Simulation summary

Q: What does HSE06 give for zircon-type LaVO4 (at 4.5 GPa)?
A: The calculated smallest direct gap is 4.719 eV.